crystal; space group; functional; result
ordered AgSbSe0.5S2.5; Cm; DFT-r2SCAN; "average distance between Se and its 3 nearest neighbours 2.494 Å; average distance between S and its 3 nearest neighbours 2.596 Å"
Cu2VSe2S2; Cmm2; r²SCAN+D3(BJ); average distance between Se and its 3 nearest neighbours 2.361 Å
Ge2TeSe2S4; C2/m; r²SCAN+rVV10; "average distance between Se and its 3 nearest neighbours 2.549 Å; average distance between S and its 3 nearest neighbours 2.547 Å"
vanadium diselenide; C2/m; r²SCAN+D3(BJ); average distance between Se and its 3 nearest neighbours 2.475 Å
ScCuSeS; Cm; DFT-HSE06; "average distance between Se and its 3 nearest neighbours 2.543 Å; average distance between S and its 3 nearest neighbours 2.380 Å"
ordered TaSe0.25S1.75; Pm; r²SCAN+D3(BJ); "average distance between Se and its 3 nearest neighbours 2.600 Å; average distance between S and its 3 nearest neighbours 2.464 Å"
TaSn2S3Se3; Cm; r²SCAN+D3(BJ); average distance between Se and its 3 nearest neighbours 2.672 Å
HfZrVTeSe5; P1; r²SCAN+D3(BJ); average distance between Se and its 3 nearest neighbours 2.626 Å
W6S8TeSe3; Cm; rev-vdW-DF2; "average distance between Se and its 3 nearest neighbours 2.529 Å; average distance between Te and its 3 nearest neighbours 2.710 Å"
Sn3Ge3Se2S2Te2; Cm; DFT-PBEsol; "average distance between Se and its 3 nearest neighbours 2.770 Å; average distance between S and its 3 nearest neighbours 2.687 Å"
ordered GaSe0.125S0.875; Cm; r²SCAN+D3(BJ); "average distance between Se and its 3 nearest neighbours 2.423 Å; average distance between S and its 3 nearest neighbours 2.331 Å"
Sn2Ge8S2TeSe7; Pm; DFT-PBEsol; "average distance between Se and its 3 nearest neighbours 2.678 Å; average distance between Te and its 3 nearest neighbours 2.807 Å"
Ga4Al2In2TeSe3S4; Cm; rev-vdW-DF2; "average distance between Se and its 3 nearest neighbours 2.489 Å; average distance between Te and its 3 nearest neighbours 2.634 Å"
K2Cd2SSe2; C2/m; DFT-r2SCAN; average distance between Se and its 3 nearest neighbours 2.718 Å
TaMo3Se6Te2; Cm; r²SCAN+D3(BJ); average distance between Se and its 3 nearest neighbours 2.545 Å
SnNi2Se2S; C2/m; DFT-PBEsol; "average distance between Se and its 3 nearest neighbours 2.366 Å; average distance between S and its 3 nearest neighbours 2.248 Å"
ZnIn2Se3S; Cm; DFT-PBEsol; "average distance between Se and its 3 nearest neighbours 2.554 Å; average distance between S and its 3 nearest neighbours 2.440 Å"
ScSbSe3; P21/m; HSE06+D3; average distance between Se and its 3 nearest neighbours 2.708 Å
W4S4Te3Se; Cm; r²SCAN+D3(BJ); "average distance between Se and its 3 nearest neighbours 2.517 Å; average distance between Te and its 3 nearest neighbours 2.694 Å"
NbSn2PtSe8; P2/m; r²SCAN+D3(BJ); average distance between Se and its 3 nearest neighbours 2.642 Å
TaMo2Se6; Cm; r²SCAN+D3(BJ); average distance between Se and its 3 nearest neighbours 2.547 Å
PdNb2TeSe5; Cm; r²SCAN+rVV10; "average distance between Se and its 3 nearest neighbours 2.606 Å; average distance between Te and its 3 nearest neighbours 2.751 Å"
Zn2SnSeS3; Cm; DFT-HSE06; "average distance between Se and its 3 nearest neighbours 2.492 Å; average distance between S and its 3 nearest neighbours 2.378 Å"
PdTa2S4TeSe; Cm; r²SCAN+D3(BJ); "average distance between Se and its 3 nearest neighbours 2.569 Å; average distance between Te and its 3 nearest neighbours 2.751 Å"